{"formula": "diamond cubic silicon", "sg": "Fd-3m, No. 227", "case": "Au_Si–F_i pair, charge -1, spin 1/2, about Cs symmetry, nucleus: Si with 4 Si at 2.34 to 2.36 Å, 7.75 Å from the atom with the most spin, mean of 2 alike", "xc": "HSE06", "remark": "sensitive to the k-mesh", "site spin magnetisation (Voronoi-cell integration) [electrons]": 0.018, "spin-up minus spin-down s occupation in the atom's PAW sphere [electrons]": 0.002, "atomic p spin population ρp (PAW sphere) [electrons]": 0.006, "Nd↑ − Nd↓ in the atom's PAW sphere [electrons]": 0.001}